Calculated properties

We ran LDA on ordered Ba0.75Sr0.25PtNi (Pmm2) (remark: doubtful: it includes the strain energy of another functional's geometry) and found that its ΔE_mix vs. Imma SrPtNi and Imma BaPtNi is 6.488 meV atom⁻¹.